Task: estimate the r²SCAN+rVV10 and r²SCAN result for monoclinic BaAg2SiSe2S2 (space group C2).
Answer: electron Fröhlich coupling constant 0.992, electron polaron binding energy 21 meV, effective mass of the electron polaron 0.29 m_e, valence-band Fröhlich constant 1.27, E_bind of the hole polaron 27 meV and h⁺ polaron eff. mass 0.51 m_e

Q: What does r2SCAN give for tetragonal BaMgO2 (space group P4/nmm)?
A: The electron Fröhlich coupling constant is 2.68, the electron polaron binding energy is 144 meV, the effective mass of the electron polaron is 0.93 m_e and the average ħω_LO is 52 meV.

Q: What does r2SCAN give for AgMg2InS4 (space group Cm)?
A: The electron Fröhlich coupling constant is 0.785, the electron polaron binding energy is 28 meV, the effective mass of the electron polaron is 0.26 m_e, the valence-band Fröhlich constant is 2.08, the E_bind of the hole polaron is 75 meV and the h⁺ polaron eff. mass is 2.0 m_e.

Task: estimate the r2SCAN result for monoclinic Ca3MoO6 (space group P21/c).
Answer: electron Fröhlich coupling constant 3.25, electron polaron binding energy 234 meV, effective mass of the electron polaron 2.7 m_e, valence-band Fröhlich constant 6.62 and average ħω_LO 69 meV